Calculated properties

Task: estimate the r²SCAN result for GaScSe2O6F2 (Pm).
Answer: ⟨d⟩ from the Ga site to its 7 NNs 2.080 Å

Q: What does GGA-PBEsol give for MnSe (Pmc2_1) (cell parameters taken from MnS)?
A: The ⟨d⟩ from the Se site to its 4 NNs is 2.418 Å.

Q: What does BEEF-vdW give for WMoSi2 (P-6m2)?
A: The formation enthalpy is -0.2 eV atom⁻¹.

Task: estimate the GGA-PBEsol result for Au2AgAsS4 (I-42m) (remark: without LO-TO splitting).
Answer: highest phonon wavenumber at q = 0 (without LO–TO splitting) 300 1/cm

Q: What does optB88-vdW give for SbO2At (Cmcm) ((001) in-plane biaxial strain of +1%) (remark: doubtful: it relaxed to a cell whose proportions differ from the given one's by over 8%)?
A: The average DOS within approximately ±0.2 eV of the Fermi level is 0.612 states/eV per atom, the elastic strain energy is 1.198 meV atom⁻¹ and the ⟨σ∥⟩ (tension positive) is 0.750 GPa.

Task: estimate the r²SCAN result for Zn5S2SeTe2 (R3m) (remark: doubtful).
Answer: c-axis component of the lattice thermal conductivity tensor at room temperature 5.516 W m-1 K-1

Q: What does GGA-PBEsol give for SnZnCu2O4 (C2/m) (remark: doubtful: two programs disagree under PBEsol)?
A: The directionally averaged lattice thermal conductivity κL at room temperature is 9.552 W m-1 K-1 and the lattice thermal conductivity (κxx + κyy + κzz)/3 at room temperature with one isotope per element is 9.701 W m-1 K-1.

Task: estimate the GGA-PBEsol result for In2Al2PAs3 (P3m1) (+2.4% biaxial strain in the (10-10) plane, other dimensions held).
Answer: min. optical phonon freq. at Γ (imag. as negative) 41.59 1/cm

Task: estimate the HSE result for InHf4ZnC2 (P-6m2) (cell parameters taken from MgHf4InC2).
Answer: calculated bandgap 0.0 eV

Task: estimate the GGA-PBEsol result for Au2Nb3 (I4/mmm) (under uniaxial strain of -1.5% in the [100] direction).
Answer: min. optical phonon freq. at Γ (imag. as negative) 95.71 1/cm

Task: estimate the HSE result for kesterite CdCu2GeSe4.
Answer: calculated min. direct gap 0.998 eV
Measurements on CdCu2GeSe4 (α, stannite type, I-42m) find a band gap of 1.2 eV.

Task: estimate the r²SCAN result for InAg3Sr2 (Cm).
Answer: formation enthalpy -0.3 eV atom⁻¹